Simulation summary

a PdCuOSe(211) slab [P4/nmm] (outermost layer 2 Se, subsurface PdO and, on the other side, outermost layer PdO, subsurface 2 Cu) was studied in r2SCAN, where its mean tensile surface stress averaged over in-plane directions equals 2.0 N/m.
Within r2SCAN, the (100) surface of TiW3N4 [Pm-3m] (ending in TiWN2 over W2N2 and, on the other side, ending in W2N2 over TiWN2) is found to have a mean tensile surface stress averaged over in-plane directions of 17.1 N/m.
Within r2SCAN, a BiY2O5(102) slab [P2_1/c] (outermost layer 6 O (out of 10 O), subsurface YBi and, on the other side, outermost layer 4 O (out of 10 O), subsurface YBi) is found to have a mean tensile surface stress averaged over in-plane directions of 2.0 N/m.
Within r2SCAN, a rhombohedral B13N2(21-31) slab (outermost layer a half layer of B, subsurface B, 2 B, N, B, N, 2 B, B, 2 B, 2 B and 2 B and, on the other side, outermost layer a half layer of B, subsurface 2 B, 2 B, B, 2 B, N, B, N, 2 B, B and 2 B) is found to have a mean tensile surface stress averaged over in-plane directions of 2.5 N/m.